Simulation summary

| formula | symmetry | theory | remark | ΔH_f [eV atom⁻¹] | observed |
|---|---|---|---|---|---|
| WHfS2Se2 | P3m1 | PET-MAD-S 1.6 (machine-learned potential) | doubtful: it includes the strain energy of another functional's geometry | -1.03 | - |
| LaYOsMg intermetallic | F-43m | PET-MAD-S 1.6 (machine-learned potential) | - | -0.05 | - |
| ordered CdS0.25Se0.75 | Pm | DFT (PBEsol) | - | -0.57 | - |
| strontium zirconium oxide SrZrO3 | Pnma | PW91 | doubtful: it includes the strain energy of another functional's geometry | -3.48 | formation enthalpy = -1778.2 kJ/mol (298 K) |